First-principles data

[r2SCAN] V2NbN3 [No. 174], +1.5% biaxial strain in the (0001) plane: ε⊥ (normal to the (0001) plane) = -0.596 %
[vdW-DF-cx] Zr3Si3N8 [No. 174]: theoretical bandgap = 2.04 eV
[PBE+D3(BJ)] AlGa3B4N4P4 [No. 187], +3% biaxial strain in the (0001) plane: cell volume per atom = 15.5 Å^3/atom
[MACE-MPA-0 (machine-learned potential)] HfZrN2O [Cm], +4.5% biaxial strain in the (010) plane, other dimensions held: strain energy = 62.41 meV/atom, half-trace of the in-plane stress tensor (compression negative) = 15.76 GPa
[rVV10] W2SeTe3 [No. 156]: bulk modulus B0 = 43 GPa
[PET-MAD-S 1.6 (machine-learned potential)] ZnCdBi4Se8 [No. 5]: cell volume per atom = 29.0 Å^3/atom
[SCAN] marcasite-type nickel diarsenide: mean density of states in a window of roughly ±0.2 eV centred on EF = 0.359 states/eV per atom
[PBE+D3(BJ)] AgCuAu2Sn2 [No. 71], -0.75% uniaxial strain along [001]: mean density of states in a window of roughly ±0.2 eV centred on EF = 0.331 states/eV per atom